Within hybrid DFT (HSE06), ordered Ga0.6Al0.4P0.4Sb0.6 (R3m, no. 160) (remark: doubtful) is found to have a calculated minimum direct energy gap of 0.242 eV.
cubic CdO2 (Pa-3) was studied in DFT-PBEsol, where its calculated minimum direct energy gap equals 1.309 eV.
Within WC, KRbMg2P2 (P4mm) is found to have a calculated minimum direct energy gap of 1.597 eV.
Within DSH, ordered Sn0.5Si0.5O2 (I-4, no. 82) (pressurized to 2.5 GPa) is found to have a calculated minimum direct energy gap of 7.936 eV.